At the HSE06 ΔSCF on r²SCAN+rVV10 geometries level, a surface O atom (bonded to H and Zr; 0.8 Å above the adsorbate-free surface's top heavy atom) beside intact adsorbed Ti(NMe2)4 on hydroxylated monoclinic ZrO2(-111) surface (4.5 bridging OH/nm²) (coverage 0.75 per nm²) (remark: its lab check passed, but had no case like this; a bond of the surface opens) shows an O 1s binding energy (referenced to the vacuum level of the adsorbate-free surface, calibrated to one measured line) of 534.99 eV and an O 1s chemical shift referenced to the substrate's own O 1s line of 0.36 eV.
At the PBEsol ΔSCF on r²SCAN+rVV10 geometries level, a surface O atom (bonded to Si, and to Si of the adsorbate; accepting an H bond from O; 0.1 Å above the adsorbate-free surface's top heavy atom) beside the adsorbed product of the step O-SiH(NMe2)2* + O3 → O-Si(NMe2)2(OOOH)* (earlier: SiH(NMe2)3 binds at O-H and loses NMe2 as HNMe2) on α-cristobalite SiO2(101) with 4.9 single silanols per nm² (coverage 0.61 per nm²) (remark: its lab check passed, but had no case like this; the product may have lower forms) shows an O 1s binding energy (referenced to the vacuum level of the adsorbate-free surface, calibrated to one measured line) of 538.14 eV and an O 1s chemical shift referenced to the substrate's own O 1s line of 0.19 eV.